DFT results

compound & space group & case & theory & remark & result \\
\hline
polar o-ZrO$_2$ co-doped with cation-site Nb (3.12%) and anion-site N (1.56%) & - & σ = 0, single SQS configuration, Zr$_{31}$NbO$_{63}$N & GGA-PBEsol & not checked against measurements & mean optical permittivity 5.64 \\
parkerite-type Pd$_3$Bi$_2$Se$_2$ & - & r2SCAN-relaxed structure, c < b < a & PBEsol + Boltzmann transport with a constant relaxation time & the same calculation in r2SCAN missed its lab check on Hall coefficients for a constant mean free path; the mean Hall coefficient's sign depends on the scattering that is assumed & ordinary weak-field Hall coefficient at 295 K (negative if electron-like) (averaged over directions) 2.91 ×10⁻¹⁰ m³/C \\
monoclinic IGZO (InGaZnO$_4$) & P2/m & oxygen divacancy (Vac$_{\mathrm{O}}$–Vac$_{\mathrm{O}}$), ordered cations, at the O sites with nearest neighbours 2 Ga + 2 Zn (d$_{avg}$ = 1.99 Å) and 2 Ga + 2 Zn (d$_{avg}$ = 1.99 Å), spin moment 1 μB in the +1 charge state and 0 μB in the 0 charge state, with the +1 state in a metastable geometry & DD-r2SCAN & one charge is never the lowest (negative U); such barriers missed their lab check, and real ones can be far lower & classical capture barrier from the configuration-coordinate curves (electron capture at charge +1) 0.00 eV; Marcus capture barrier (electron capture at charge +1) 0.00 eV; classical capture barrier from the configuration-coordinate curves (hole capture at charge 0) 0.94 eV; Marcus capture barrier (hole capture at charge 0) 0.75 eV \\
dissociative attachment process e + SF$_5$ → F + SF$_4$⁻ in the gas phase & - & - & r2SCAN-D4//ωB97X-D3(BJ) & not checked against measurements & thermochemical threshold energy at 0 K 0.18 eV \\